optB88-vdW//rev-vdW-DF2 predicts that the (112̄1) surface of Ni₂Al₃ in P3̄m1 (outer planes as cut: Al/Al/Ni/Al at depths of 0.0/0.6/0.9/1.2 Å, axes: 4.0 × 4.0 × 4.9 Å) (remark: not checked against measurements) has a work function of 4.34 eV.